Simulation summary

Q: What does r²SCAN+rVV10 give for a Ca4As2O(001)/TiO2(100) [P4_2/mnm] stack?
A: The work of separation is 0.992 J/m², the shortest distance across is 2.23 Å and the interface dipole is -1.61 eV.